At the rev-vdW-DF2+SOC level, θ-MnN in No. 139 (+2.4% biaxial strain parallel to (001), zero out-of-plane strain) shows a net magnetic moment μ of 0.00 μB/atom.
In experiments on PtS (P42/mmc), the density is 10.04 g/cm³ (300 K). At the r2SCAN level, tetragonal PtS in No. 84 shows a lattice constant a of 6.450 Å, a unit-cell parameter c of 6.616 Å, a mass per unit volume of 10.96 g/cm3, a nearest-neighbor distance averaged over all atoms of 2.325 Å, a d$_{min}$(S–first shell) of 2.315 Å and a maximum distance from S to its first-shell neighbors of 2.359 Å.